First-principles data

| formula | system | theory | remark | result |
|---|---|---|---|---|
| MgO(100)-supported Ru_5 cluster (bare support) | unreacted on the surface | DFT (PBEsol) | the same calculation in r2SCAN+rVV10 missed its lab check; the flat form isn't level | energy of the heaped or upright form less the flat-lying form -1.75 eV |
| amorphous In-Zn oxide (In:Zn = 1:1) | O atom (bonded to 2 In and 2 Zn at 1.90 to 2.21 Å), defect-free, quenched sample 1 | r²SCAN with semicore states | such values missed their lab check; a learned potential made the glass | quadrupole coupling C_Q of ¹⁷O 2.75 MHz |
| amorphous In-Ga-Zn oxide (In:Ga:Zn = 5:1:3) | O atom (bonded to 3 In and 1 Zn at 2.02 to 2.31 Å), defect-free, quenched sample 3 | LAK on r²SCAN geometries | such values missed their lab check; a learned potential made the glass | quadrupole coupling C_Q of ¹⁷O 2.91 MHz |
| gas-phase ion-pair dissociation e⁻ + SnFBr → SnF⁺ + Br⁻ + e⁻ | - | B2GP-PLYP-D3(BJ)//ωB97X-D3(BJ) | not checked against measurements | thermochemical threshold energy at 0 K 7.47 eV |